Calculated properties

Task: estimate the r²SCAN result for BaIrIn5 (P4/mmm).
Answer: bare intraband plasma frequency ħω_p 4.62 eV, smallest principal Drude plasma energy ħω_p 4.33 eV, lowest plasmon energy 11.52 eV, plasmonic quality factor −ε_1/ε_2 at 633 nm 0.47, total solar absorptance of an opaque surface 37 % and fraction of daylight transmitted by a 10-nm-thick film 26 %

Q: What does r²SCAN give for Sr2In3 (Cmce)?
A: The Sr-4d N(E_F) per eV per Sr atom is 0.48, the In-5s N(E_F) per eV per In atom is 0.046 and the In-5p N(E_F) per eV per In atom is 0.42.

Task: estimate the HSE06 result for Sr4HgF10 (I4/m).
Answer: computed smallest direct gap 5.81 eV, computed energy gap including spin-orbit interaction 5.52 eV and computed minimum vertical band gap in the presence of SOC 5.61 eV

Q: What does r²SCAN give for Sc2Zr3Ni4 (P21/c)?
A: The ρλ product along the least favorable axis is 36.0 ×10⁻¹⁶ Ω m².